Sr4SiGeO8 (space group No. 7) / DFT-HSE06 / energy of mixing ΔE_mix (reference states: Sr2SiO4 and Sr2GeO4, both in space group P21/c) 4.110 meV atom⁻¹